{"compound": "BaSr2O3", "space_group": "P-3m1, #164", "system": "gap: HSE06, wavelength: 589, thickness: 500", "method": "r²SCAN with independent particles and HSE06's gap, at 589 nm", "n at 589 nm (for ħω < direct Eg)": 1.90, "birefringence Δn at 589 nm for a photon energy below the direct gap": 0.002}
{"compound": "Sc2IrCd", "space_group": "Pmmm, #47", "method": "r2SCAN", "total magnetic moment per atom [Bohr magnetons per atom]": 0.00}